{"formula": "CO on AlN(0001) with 75% of top Al sites capped by NH2 and 25% by NH3", "case": "intact molecule, surface coverage 1.00 nm^-2", "xc": "r²SCAN+rVV10", "remark": "not checked against measurements; the slab has an unscreened polarization field", "adsorbate binding energy Eb (more negative = stronger binding) [eV]": -0.14}
{"formula": "ZnEt2 adsorbed on amorphous SiO2 with 2.1 OSiMe3 and 2.1 OH per nm²", "case": "intact molecule, surface coverage 0.69 nm^-2", "xc": "r²SCAN+rVV10", "remark": "not checked against measurements; one small patch, and a learned potential made the glass; the surface is metastable, as it has a lower form", "adsorbate binding energy Eb (more negative = stronger binding) [eV]": -0.84}
{"formula": "ZnEt2 adsorbed on aminated monoclinic HfO2(001), with 3.8 bridging NH2 and 3.8 bridging OH per nm²", "case": "intact molecule, surface coverage 0.95 nm^-2", "xc": "rev-vdW-DF2//r²SCAN+rVV10", "remark": "not checked against measurements; the surface is metastable, as it has a lower form", "adsorbate binding energy Eb (more negative = stronger binding) [eV]": -0.77}
{"formula": "H2O2/α-Al2O3(0001) adsorption system, bare surface", "case": "intact molecule, surface coverage 0.73 nm^-2", "xc": "rev-vdW-DF2//r²SCAN+rVV10", "adsorbate binding energy Eb (more negative = stronger binding) [eV]": -1.44}
{"formula": "Co(acac)2 adsorbed on Al/Co-terminated CoAl(110) precovered with 4.4 C2H5 per nm²", "case": "1.6 nm² cell, acac: acetylacetonate", "xc": "rev-vdW-DF2", "remark": "this method missed its lab check on clean surfaces", "adsorption energy ΔE_ads (exothermic negative) [eV]": -0.92}
{"formula": "TaI3 adsorbed on Si-terminated TaSi2(10-12)", "xc": "optB88-vdW//rev-vdW-DF2", "remark": "the same calculation in rev-vdW-DF2 missed its lab check; the surface itself rearranges", "adsorption energy ΔE_ads (exothermic negative) [eV]": -4.98, "formation energy referenced to solid Ta and gas-phase HI and H2 [eV]": -4.84}
{"formula": "NO adsorbed on the Al/Rh-terminated RhAl(110) surface", "xc": "optB88-vdW//rev-vdW-DF2", "remark": "the same calculation in rev-vdW-DF2 missed its lab check", "adsorption energy ΔE_ads (exothermic negative) [eV]": -1.64, "energy of formation from NH3(g), H2O(g) and H2(g) [eV]": 2.46}
{"formula": "GeCl4 on NH-terminated TiN(111), with 1 ML NH in the next-layer N sites", "case": "intact molecule, surface coverage 1.08 nm^-2", "xc": "rev-vdW-DF2", "remark": "not checked against measurements; an idealized termination; at best metastable, as a reacted form is lower in r2SCAN+rVV10", "adsorbate binding energy Eb (more negative = stronger binding) [eV]": -0.77}
{"formula": "cyclo[CH(CH3)CH2CH2CH2CH2]* on Ru(0001)", "xc": "r²SCAN+rVV10//rev-vdW-DF2", "remark": "the same calculation in rev-vdW-DF2 missed its lab check", "adsorption energy ΔE_ads (exothermic negative) [eV]": -0.96, "E_form using CH4 gas and H2 gas as references [eV]": 3.59}
{"formula": "acetylacetone (enol) adsorbed on hydroxylated anatase TiO2(001), with 4.7 terminal OH per nm²", "case": "intact molecule, surface coverage 0.78 nm^-2", "xc": "RPA@PBEsol//r²SCAN+rVV10", "remark": "not checked against measurements; the real surface's reconstruction is left out", "adsorbate binding energy Eb (more negative = stronger binding) [eV]": -0.87}
{"formula": "Ti(C5Me5)(OMe)3 adsorbed on bare Cu(111)", "case": "coverage 0.67 per nm², intact", "xc": "vdW-DF2", "remark": "the same calculation in r2SCAN+rVV10 missed its lab check", "adsorbate binding energy Eb (more negative = stronger binding) [eV]": -0.80}
{"formula": "AlMe2Cl adsorbed on Si(100)-(2×1), with one NH2 and one H on each dimer, and every NH2 on the same side of the row", "case": "intact molecule, surface coverage 0.85 nm^-2", "xc": "ωB97M-V//r²SCAN+rVV10", "remark": "not checked against measurements; counts from the monomer, though the vapour can be largely dimers", "adsorbate binding energy Eb (more negative = stronger binding) [eV]": -1.66}
{"formula": "HfCp(NMe2)3 adsorbed on 4H-SiC(0001), with one OH on each top Si atom", "case": "intact molecule, surface coverage 1.02 nm^-2", "xc": "RPBE-D3//r²SCAN+rVV10", "remark": "not checked against measurements; an idealized termination", "adsorbate binding energy Eb (more negative = stronger binding) [eV]": -0.73}
{"formula": "InCl3/monolayer MoS2, freestanding", "case": "intact molecule, surface coverage 0.72 nm^-2", "xc": "rev-vdW-DF2//r²SCAN+rVV10", "remark": "not checked against measurements; counts from the monomer, though the vapour can be largely dimers", "adsorbate binding energy Eb (more negative = stronger binding) [eV]": -0.71}
{"formula": "TiCl4 on hydroxylated monoclinic ZrO2(-111) with 4.5 bridging OH per nm²", "case": "intact molecule, surface coverage 0.75 nm^-2", "xc": "RPBE-D3//r²SCAN+rVV10", "remark": "not checked against measurements; a bond of the surface opens", "adsorbate binding energy Eb (more negative = stronger binding) [eV]": -2.16}
{"formula": "RuO4 adsorbed on the Al-terminated (100) face of RuAl after preadsorption of 4.7 C2H5 species per nm²", "case": "simulation cell of 1.07 nm² in the surface plane", "xc": "rev-vdW-DF2", "remark": "this method missed its lab check on clean surfaces; the layer rearranges into a higher form than its reference, and a lower one may exist", "adsorption energy ΔE_ads (exothermic negative) [eV]": -6.21}
{"formula": "SiI3N(C(CH3)(NCH3))(CH3) adsorbed on the Ni termination of δ-Ni2Si(100) (unit cell with b < a < c)", "xc": "r²SCAN+rVV10//rev-vdW-DF2", "remark": "the same calculation in rev-vdW-DF2 missed its lab check; a lower, chelated state may have been missed; some starts fell apart, so it may be short-lived", "adsorption energy ΔE_ads (exothermic negative) [eV]": -2.22, "E_f vs. CH4(g), NH3(g), SiH4(g), HI(g) and H2(g) [eV]": 0.12}
{"formula": "adsorbed SiF2 on Si-terminated C54-TiSi2(111)", "xc": "RPBE//rev-vdW-DF2", "remark": "the same calculation in rev-vdW-DF2 missed its lab check", "adsorption energy ΔE_ads (exothermic negative) [eV]": -1.22, "energy of formation from HF(g), SiH4(g) and H2(g) [eV]": -2.10}
{"formula": "H2O on the Ge(100)-(2×1):H surface, one H on every dimer atom", "case": "intact molecule, surface coverage 0.78 nm^-2", "xc": "RPBE-D3//r²SCAN+rVV10", "remark": "not checked against measurements", "adsorbate binding energy Eb (more negative = stronger binding) [eV]": -0.21}
{"formula": "Mo(C6H6)2 adsorbed on Mo(111)", "xc": "optB88-vdW//rev-vdW-DF2", "remark": "the same calculation in rev-vdW-DF2 missed its lab check", "adsorption energy ΔE_ads (exothermic negative) [eV]": -1.39, "formation energy referenced to solid Mo and gas-phase CH4 and H2 [eV]": 12.76}
{"formula": "GaMe3 adsorbed on GaN(0001), with NH2 on three in four of the top Ga atoms and NH3 on the rest", "case": "intact molecule, surface coverage 0.95 nm^-2", "xc": "ωB97M-V//r²SCAN+rVV10", "remark": "not checked against measurements; the slab has an unscreened polarization field", "adsorbate binding energy Eb (more negative = stronger binding) [eV]": -0.81}
{"formula": "HF adsorbed on β-Si3N4(0001) with 6.0 NH2 and 6.0 NH per nm²", "case": "coverage 0.67 per nm², intact", "xc": "RPA@PBEsol//r²SCAN+rVV10", "remark": "not checked against measurements", "adsorbate binding energy Eb (more negative = stronger binding) [eV]": -0.56}
{"formula": "SiBr2I2 adsorbed on Si-terminated HfSi(210) (axes b < c < a)", "xc": "optB88-vdW//rev-vdW-DF2", "remark": "the same calculation in rev-vdW-DF2 missed its lab check; an adsorbate has partly split; some starts fell apart, so it may be short-lived", "adsorption energy ΔE_ads (exothermic negative) [eV]": -3.32, "ΔEf [HBr(g)/SiH4(g)/HI(g)/H2(g) reference] [eV]": -6.22}
{"formula": "SiH4 surface species on the mixed Ni–Si termination of NiSi(111) with cyclopentadienyl (Cp) preadsorbed at an areal density of 1.9 nm⁻²", "case": "simulation cell of 1.54 nm² in the surface plane", "xc": "r²SCAN+rVV10//rev-vdW-DF2", "remark": "the same calculation in rev-vdW-DF2 missed its lab check on clean surfaces", "adsorption energy ΔE_ads (exothermic negative) [eV]": -0.24}
{"formula": "Al(CH3CH(CH3)O)(CH3)2 adsorbed on the aluminum-terminated (110) surface of γ-phase TiAl", "xc": "optB88-vdW//rev-vdW-DF2", "remark": "the same calculation in rev-vdW-DF2 missed its lab check", "adsorption energy ΔE_ads (exothermic negative) [eV]": -1.95, "ΔEf [Al(s), CH4(g), H2O(g), H2(g) reference] [eV]": 0.40}
{"formula": "GaMe3 adsorbed on hydroxylated hexagonal La2O3(0001), with 10.0 OH per nm²", "case": "intact molecule, surface coverage 0.83 nm^-2", "xc": "RPBE-D3//r²SCAN+rVV10", "remark": "not checked against measurements; one of several forms of this termination; the surface is metastable, as it has a lower form; a bond of the surface opens", "adsorbate binding energy Eb (more negative = stronger binding) [eV]": -1.48}
{"formula": "HBr adsorbed on the fluorinated wurtzite ZnO(10-10) surface with a surface F density of 11.9 nm⁻²", "case": "intact molecule, surface coverage 0.75 nm^-2", "xc": "rev-vdW-DF2//r²SCAN+rVV10", "remark": "not checked against measurements; the surface is metastable, as it has a lower form; at best metastable, as a reacted form is lower in r2SCAN+rVV10", "adsorbate binding energy Eb (more negative = stronger binding) [eV]": -0.30}
{"formula": "RuO4 adsorbed on bare Ir(111)", "case": "coverage 0.98 per nm², intact", "xc": "vdW-DF2", "remark": "the same calculation in r2SCAN+rVV10 missed its lab check; at best metastable, as a reacted form is lower in r2SCAN+rVV10", "adsorbate binding energy Eb (more negative = stronger binding) [eV]": -2.30}
{"formula": "HCl adsorbed on Si-terminated CoSi2(111) precovered with 5.4 SiCl per nm²", "case": "1.12 nm² cell", "xc": "optB88-vdW//rev-vdW-DF2", "remark": "the same calculation in rev-vdW-DF2 missed its lab check on clean surfaces", "adsorption energy ΔE_ads (exothermic negative) [eV]": -0.36, "ΔΔE_ads vs. clean surface (positive = weaker binding) [eV]": -0.11}
{"formula": "CHCCHO/Co(0001)", "xc": "r²SCAN+rVV10//rev-vdW-DF2", "remark": "the same calculation in rev-vdW-DF2 missed its lab check", "adsorption energy ΔE_ads (exothermic negative) [eV]": -3.74, "energy of formation from CH4(g), H2O(g) and H2(g) [eV]": 3.91}
{"formula": "SiH3N(C(CH3)(NCH3))(CH3) adsorbed on Ru/Si-terminated CsCl-type RuSi(110)", "xc": "RPBE//rev-vdW-DF2", "remark": "the same calculation in rev-vdW-DF2 missed its lab check; some starts fell apart, so it may be short-lived", "adsorption energy ΔE_ads (exothermic negative) [eV]": -0.76, "ΔEf [CH4(g)/NH3(g)/SiH4(g)/H2(g) reference] [eV]": 4.51}
{"formula": "atomic oxygen adsorbed on the clean (111) facet of Rh", "case": "θ = 1.01 nm⁻²", "xc": "RPBE", "remark": "the same calculation in r2SCAN+rVV10 missed its lab check", "adsorbate binding energy Eb (more negative = stronger binding) [eV]": -4.64, "adsorption energy referenced to half a gas-phase O2 molecule [eV]": -1.74}